triclinic silver platinum oxide (AgPt7O16) in P-1, No. 2 | r2SCAN (remark: the magnetic order is undecided) | maximum local magnetic moment: 0.26 Bohr magnetons | magnetisation μ0M: 0.04 T | magnitude of the spin polarization at the Fermi level: 22 % | FM stabilisation energy against the most favourable competing order: -9 meV per magnetic atom
EuHBr in P4/nmm | r2SCAN | maximum local magnetic moment: 6.73 Bohr magnetons | magnetisation μ0M: 1.31 T | FM stabilisation energy against the most favourable competing order: 2 meV per magnetic atom
orthorhombic C1 Cl2 La2 in Immm, No. 71 | r²SCAN+rVV10 | maximum local magnetic moment: 0.08 Bohr magnetons | magnetisation μ0M: 0.04 T | magnitude of the spin polarization at the Fermi level: 6 % | FM stabilisation energy against the most favourable competing order: 74 meV per magnetic atom
rhombohedral intermetallic Ca2NdNi4 in R-3m, No. 166 | r2SCAN (remark: 4f moments left out; the magnetic order is undecided) | maximum local magnetic moment: 0.32 Bohr magnetons | magnetisation μ0M: 0.00 T | magnitude of the spin polarization at the Fermi level: 0.0 % | FM stabilisation energy against the most favourable competing order: -2 meV per magnetic atom